{"compound": "amorphous InGaZnO4", "system": "O atom (neighbours Ga at 1.81 Å (which has 4 O), In at 2.07 Å (5 O), In at 2.11 Å (5 O); 3.23 Å from the defect) at an O vacancy (charge +1; the missing O was bonded to 2 In and 1 Ga; nearest metals In at 1.9 Å, In at 2.0 Å, Ga at 2.6 Å, Ga at 2.7 Å and In at 3.5 Å)", "method": "DFT-r2SCAN", "remark": "not checked against measurements; a learned potential made the glass", "contact hyperfine parameter for O-17 [MHz]": -34.0, "oxygen-17 principal hyperfine parameter A of smallest magnitude [MHz]": -23.1, "principal ¹⁷O HFCC (middle in magnitude) [MHz]": -23.3, "¹⁷O hyperfine coupling Azz (largest-magnitude principal value) [MHz]": -55.5}